Calculated properties

Compound  Symmetry  System  Method  Work function Φ [eV]
intermetallic NbMo2(0001) surface  #164  thickness t = 11.2 Å  PBE  3.91